With r2SCAN, we obtain for thortveitite-type O7V2Zn2 (under biaxial strain of -1.5% in the (001) plane) (remark: doubtful) a hole mass (harmonic mean over directions) of 2.704 m_e.

With mBEEF, we obtain for Lu3NbO7 (Pnma) a hole mass (harmonic mean over directions) of 1.893 m_e.

Calculations on MgMn2O5Sn2 (Cm) with HISS (remark: not the ground state; doubtful) yield a hole mass (harmonic mean over directions) of 1.847 m_e.

With r2SCAN, we obtain for WAlO4 (C2/m) (+2% biaxial strain in the (100) plane) (remark: doubtful) a hole mass (harmonic mean over directions) of 7.205 m_e.

Calculations on MgSe2Zn (Pmc21) with LDA yield a hole mass (harmonic mean over directions) of 0.359 m_e.

Calculations on Nb4O12PbSr (P2/m) (same cell size and shape as BaSrNb4O12) with r2SCAN yield a hole mass (harmonic mean over directions) of 1.866 m_e.

With HSEsol, we obtain for C10H8Cl2CuI2N2 (P-1) (uniaxially strained by +1.5% along [100], zero transverse strain) a hole mass (harmonic mean over directions) of 1.536 m_e and a largest spin moment on one atom of 0.658 μB.

Calculations on CsNaP2Zn2 (P4mm) with PBEsol yield a hole mass (harmonic mean over directions) of 0.441 m_e, a shear modulus (Hill average) of 12.60 GPa, a Young's modulus (Hill average) of 32.68 GPa, an elastic constant C11 of 84.96 GPa and an elastic constant C12 of 10.27 GPa.

Calculations on BaBiLi (P63/mmc) with TASK yield a hole mass (harmonic mean over directions) of 0.248 m_e.

Calculations on C2HgN2Se2 (P21/c) with rVV10 (remark: doubtful) yield a hole mass (harmonic mean over directions) of 1.249 m_e.

Calculations on GeO4Si (Fdd2) (+3% uniaxial deformation along [001]) with PBEsol yield a hole mass (harmonic mean over directions) of 2.195 m_e, an energy relative to the unstrained cell of 2.816 meV/atom and a uniaxial stress, positive in tension of 2.095 GPa.

With PBEsol, we obtain for Cu2Ga2S5Zn (Cm) a hole mass (harmonic mean over directions) of 0.665 m_e.

Calculations on C7H5BrO2 (P21) with MS-PBEl (remark: doubtful) yield a hole mass (harmonic mean over directions) of 3.544 m_e.

Calculations on Cd2ZnC10N4O8H14Cl4 (P-1) with r2SCAN (remark: doubtful) yield a hole mass (harmonic mean over directions) of 3.080 m_e.

With r2SCAN, we obtain for MgPb3SnTe5 (R3m) (-1% uniaxial deformation along [11-20]) a hole mass (harmonic mean over directions) of 0.141 m_e, an energy relative to the unstrained cell of 0.532 meV/atom and a uniaxial stress, positive in tension of -0.516 GPa.

With r²SCAN+D3(BJ)-ATM, we obtain for C6H6In2F2O4 (P-1) (remark: doubtful) a hole mass (harmonic mean over directions) of 3.516 m_e.